Computed values

compound  case  functional  Ti-N Wiberg bond order (bond to the leaving group)  intrinsic atomic orbital charge on the central Ti [e]  intrinsic atomic orbital charge on the leaving N [e]
second transition state in the aqueous cleavage of the Ti-N bond of TiF3-NHTi(OH)3 (a cluster model of the oxidised surface of a nitride of Ti) by HO2⁻ (keeping its O-O bond)  3 further explicit waters, etchant at 1 mol/L, a path on which the metal first binds the new group; at this point: H transfer  ωB97M-V/SMD//B3LYP-D4  0.42  1.56  -0.95
intermediate in the aqueous cleavage of the Ti-N bond of TiF3-NHTi(OH)3 (a cluster model of the oxidised surface of a nitride of Ti) by HCl  3 further explicit waters, etchant at 1 mol/L, its parts already together, a path on which the metal first binds the new group; at this point: with the bond whole and a new group other than water on the metal  ωB97M-V/SMD//B3LYP-D4  0.44  1.52  -0.91